DFT results

With r²SCAN+U, we obtain for HfWO4 (I41/amd, No. 141) a thermal-conductivity-weighted median phonon mean free path Λ50 at room temperature (Boltzmann transport, r2SCAN with Hubbard U) of 24.0 nm and a Γ_4ph/Γ_total of heat-carrying phonons at room temperature (r2SCAN+U, BTE) of 5.0 %. Calculations on GdCu6O8I (Fm-3m, No. 225) with r²SCAN+U yield a thermal-conductivity-weighted median phonon mean free path Λ50 at room temperature (Boltzmann transport, r2SCAN with Hubbard U) of 83.0 nm and a Γ_4ph/Γ_total of heat-carrying phonons at room temperature (r2SCAN+U, BTE) of 5.0 %. Calculations on Li5VSi2O8 (C2) with r²SCAN+U yield a thermal-conductivity-weighted median phonon mean free path Λ50 at room temperature (Boltzmann transport, r2SCAN with Hubbard U) of 34.1 nm and a Γ_4ph/Γ_total of heat-carrying phonons at room temperature (r2SCAN+U, BTE) of 8.4 %. With r²SCAN+U, we obtain for beta-CrPO4 a thermal-conductivity-weighted median phonon mean free path Λ50 at room temperature (Boltzmann transport, r2SCAN with Hubbard U) of 74.4 nm, a Γ_4ph/Γ_total of heat-carrying phonons at room temperature (r2SCAN+U, BTE) of 2.9 % and a fraction of bulk lattice thermal conductivity retained at a grain size of 50 nm (300 K, r2SCAN+U) of 41.3 %. With r²SCAN+U, we obtain for Cu11Mn13O32 (C2/m, No. 12) a thermal-conductivity-weighted median phonon mean free path Λ50 at room temperature (Boltzmann transport, r2SCAN with Hubbard U) of 34.1 nm and a Γ_4ph/Γ_total of heat-carrying phonons at room temperature (r2SCAN+U, BTE) of 7.0 %. Calculations on NiAsO3 (P1, No. 1) with r²SCAN+U yield a thermal-conductivity-weighted median phonon mean free path Λ50 at room temperature (Boltzmann transport, r2SCAN with Hubbard U) of 41.1 nm, a Γ_4ph/Γ_total of heat-carrying phonons at room temperature (r2SCAN+U, BTE) of 5.0 % and a r2SCAN+U isotope effect P = κ_pure/κ_nat − 1 on the lattice thermal conductivity at room temperature of 0.5 %. With r²SCAN+U, we obtain for CaVO2 (R-3m, No. 166) a thermal-conductivity-weighted median phonon mean free path Λ50 at room temperature (Boltzmann transport, r2SCAN with Hubbard U) of 50.5 nm, a Γ_4ph/Γ_total of heat-carrying phonons at room temperature (r2SCAN+U, BTE) of 5.0 % and a r2SCAN+U isotope effect P = κ_pure/κ_nat − 1 on the lattice thermal conductivity at room temperature of 2.47 %. Calculations on MgMn5O8 (I-4m2, No. 119) with r²SCAN+U yield a thermal-conductivity-weighted median phonon mean free path Λ50 at room temperature (Boltzmann transport, r2SCAN with Hubbard U) of 75.1 nm and a Γ_4ph/Γ_total of heat-carrying phonons at room temperature (r2SCAN+U, BTE) of 4.2 %.